[PET-OMat-S (machine-learned potential)] CuPdN2 (I-42d): wavenumber of the lowest-lying optical phonon at the Brillouin zone centre (negative if imaginary) = 25.84 cm-1
[r²SCAN] WAlO4 (Immm), at 5 GPa (remark: doubtful: the cells may differ in a second way, such as a distortion that only some of them made, so their differences needn't come from the stated change): lattice parameter a = 6.326 Å, cell parameter along the b axis = 6.524 Å, lattice parameter c = 11.59 Å, average nearest-neighbour interatomic distance = 1.892 Å, distance from tungsten to the closest atom in its first coordination shell = 1.861 Å, longest W bond length in the first coordination shell = 1.993 Å
[HSE12+SOC] Hf2Co (I4/mcm), on the lattice of Ta2Co: electronic density of states near the Fermi level (within about 0.2 eV) = 0.768 states/eV per atom
[r²SCAN] TiB12 (Fm-3m): mean atomic volume = 8 A^3/atom
[r²SCAN+SOC] Ni2AuIn2 (P3m1), at 4 GPa: electronic density of states near the Fermi level (within about 0.2 eV) = 0.487 states/eV per atom
[GGA-PBEsol] M-type LuTaO4 (C2/c), +1% biaxial strain in the (001) plane, other dimensions held: directionally averaged hole effective mass (harmonic mean) = 1.781 m0, elastic strain energy = 2.319 meV/atom, avg. in-plane stress (+ = tension) = 3.592 GPa
[r²SCAN+D3(BJ)] C2H7N3S2 (P-1), at 2 GPa: me* = 1.48 m0
[MVS] ordered Cd0.5Hg0.5Se0.75S0.25 (Pm): directionally averaged hole effective mass (harmonic mean) = 0.304 m0, median energy of optical excitations = 5.774 eV
[DFT-LDA] ordered Sc0.75Ga0.25N (P-6m2): mean atomic volume = 12 A^3/atom
[r²SCAN] Ba4Ge3O10 (I4/mmm): calculated band gap = 1.0 eV
[GGA-PBEsol] VTiTaO6 (P42nm): ΔEf = -2.8 eV atom⁻¹
[WC] Ca2ScO3F (P4/nmm): mean atomic volume = 14 A^3/atom
[r²SCAN+D3(BJ)+SOC] C16H16N2S4 (P-1) (remark: doubtful): directionally averaged hole effective mass (harmonic mean) = 6.691 m0
[AM05] Ir2NiCuAl4 (Amm2) (remark: doubtful: it includes the strain energy of another functional's geometry): ΔEf = -0.7 eV atom⁻¹
[GGA-PBEsol] GdAgS2 (R-3m): directionally averaged hole effective mass (harmonic mean) = 0.293 m0
[SevenNet-l3i5 (machine-learned potential)] Zr2CdAl (P4/mmm), on the lattice of Zr2ZnAl (remark: doubtful: it relaxed to a cell whose proportions differ from the given one's by over 8%): B0 = 153 GPa
[r²SCAN] A15 triniobium aluminide (Pm-3n), -0.5% uniaxial strain along [001]: electronic density of states near the Fermi level (within about 0.2 eV) = 1.459 states/eV per atom, elastic strain energy = -0.308 meV/atom, applied uniaxial stress (σ > 0 for tension) = 0.117 GPa
[GGA-PBEsol] LiSeAsS (Cm), +0.5% biaxial strain in the (100) plane: me* = 0.09 m0
[rVV10] MnRu2As (P4/mmm), spins parallel: mean atomic volume = 14 A^3/atom
[MACE-MPA-0 (machine-learned potential)] Ag2B2S2TeSe (C2) (remark: doubtful: it relaxed to a cell whose proportions differ from the given one's by over 8%): ΔEf = -0.1 eV atom⁻¹
[PET-MAD-S 1.6 (machine-learned potential)] Ca3Ga4Si2 (C2/m), -1% uniaxial strain along [100]: elastic strain energy = 0.526 meV/atom, applied uniaxial stress (σ > 0 for tension) = -0.783 GPa
[mTASK] K2NiCl5 (I4mm): maximum local spin moment = 0.917 Bohr magnetons
[r²SCAN] Ba3Sb2P4 (C2/c): mean distance between the antimony site and the 4 closest atoms = 2.805 Å
[r²SCAN] SrCa5Pt3Li3 (Cm), at 0.5 GPa: longest Li bond length in the first coordination shell = 2.473 Å, volume change = -2.133 %